crystal	system	method	remark	DOS within ~0.4 eV of E_F [states/eV per atom]
A15 Nb3Ge	niobium-site zirconium, 1 out of 24	r²SCAN	doubtful: the average over energy may be far from the value at the Fermi level itself, and can even change the other way	0.994